crystal	case	theory	remark	per-cell infrared absorption intensity for light polarized normal to the surface [km/mol]
α-cristobalite SiO2(101) with 4.9 single silanols per nm²	band of the O-H stretch of OH bonded to Hf and Si (one mode per cell) at the reacting site after the step O-Hf(OMe)3* + H2O → O-Hf(OH)(OMe)2* + MeOH (earlier: Hf(OMe)4 monomer binds at O-H and loses OMe as MeOH), 1.6 nm² cell	r²SCAN+rVV10	not checked against measurements; the product may have lower forms	11